{"compound": "2H-AlN", "system": "osmium substituting for aluminum, charge +2, spin 1/2, about Cs symmetry, nucleus: Al with 4 N at 1.85 to 1.98 Å, 2.99 Å from the atom with the most spin, mean of 2 alike", "method": "DD-PBE0 on HSE06 geometries", "²⁷Al quadrupolar coupling constant [MHz]": 11.7, "net unpaired spin inside the atomic Voronoi polyhedron [electrons]": 0.010}
{"compound": "α-Al2O3", "space_group": "R-3c", "system": "C on Al's site next to Ga on Al's site, charge +2, spin 1/2, about C1 symmetry, nucleus: Al with 5 O at 1.80 to 1.94 Å, 1.88 Å from the atom with the most spin", "method": "PBEsol on HSE06 geometries", "²⁷Al quadrupolar coupling constant [MHz]": 5.87, "net unpaired spin inside the atomic Voronoi polyhedron [electrons]": -0.002}